trigonal Pt3Cu2(10-10) slab (P-3m1), 7.0 Å thick film by r2SCAN+SOC -> work function 5.08 eV
ScCuSnS3 (P21/m), Cd substituting for Cu, 1 in 6 by DFT-LDA (remark: doubtful: it includes the strain energy of another functional's geometry) -> energy of substitution 1.31 eV
LiMgBN2 (I-4m2) by HSEsol -> calculated energy gap 3.70 eV
monoclinic Ru5Rh (C2/m), neutral Rh vacancy, 36-atom supercell, Rh-rich conditions by PET-OMat-S (machine-learned potential) -> E_f 2.51 eV
monoclinic Cd4Hg3S6Se (Cm), Ga substituting for Cd (site 4 of 4), 12.5% Ga substitution by r2SCAN meta-GGA -> a 18.28 angstrom, length of lattice vector b 4.193 angstrom, lattice parameter c 10.28 angstrom, average of the 4 shortest interatomic distances from the doping site 2.326 angstrom, atomic volume change ΔΩ/Ω0 -0.429 %
Fr2MgF4 (I4/mmm), (100) surface, 8.4 Å film by DFT (PBEsol) -> surface energy γ 0.29 J/m^2
GeSi6C (R3m), (11-20) surface, 7.4 Å film by HSE06 hybrid DFT (remark: doubtful) -> calculated energy gap 0.22 eV
Ba5Mg4Ga (P4/mmm), (101) surface, 8.1 Å film by HSEsol+SOC (remark: doubtful: it includes the strain energy of another functional's geometry) -> surface energy γ 0.48 J/m^2
monoclinic Mn2SnS6 (C2/m), 2D slab, 1-layer slab by rVV10 -> largest atomic spin magnetic moment 2.879 μB
orthorhombic Sc4CBiPb (Cmcm) by PET-OMat-S (machine-learned potential) -> transverse sound velocity vt of the polycrystalline aggregate 2.456 km/s, Debye characteristic temperature from elastic data 290.0 K
rhombohedral NaYSSe(11-20) slab (R3m), 6.0 Å thick film by r2SCAN meta-GGA -> calculated energy gap 1.89 eV
monoclinic TiAlNb2C4(0 1 0) slab (C2/m), 7.7 Å thick film by HSE06 hybrid DFT -> calculated energy gap 0.00 eV